ZrV$_{3}$Ru$_{4}$ (Im-3m) | HSE06 | calculated band gap: 0.00 eV
CsRbLi$_{2}$I$_{4}$ (Imm2), ε$_{biax}$ = -2% in the (100) plane | rSCAN | calculated band gap: 4.20 eV
Lu$_{2}$PbI$_{2}$ (R-3m) | HISS | calculated band gap: 0.54 eV
HfZrTiSe$_{6}$ (P312) | r2SCAN+D3(BJ) | calculated band gap: 0.31 eV
PtPd2Ga (Fmmm) | HISS | calculated band gap: 0.00 eV
tellurium dioxide (TeO$_{2}$) (Fdd2), ε$_{biax}$ = +3% in the (001) plane | TASK | calculated band gap: 3.94 eV [expt.: unstrained TeO2 (α, P41212): optical gap 3.75 eV]
In$_{3}$PAsSb (P3m1) | r2SCANh | calculated band gap: 0.16 eV
1T-PtS2 (P-3m1), at 3 GPa | LDA | calculated band gap: 0.00 eV [expt.: PtS2 (P-3m1) at ambient pressure: band gap 0.95 eV]